Ru(C2H5)Cp(CO)2 adsorbed on Ru(10-11) was studied in rev-vdW-DF2 (remark: some starts fell apart, so it may be short-lived), where its nearest surface Ru distance from adsorbate H equals 1.99 angstrom.